Si4Ge3C (space group P-43m)
functional: PBEsol
lattice parameter a: 5.234 Å
density: 3.963 g/cm^3
average distance from each atom to its closest neighbor: 2.143 Å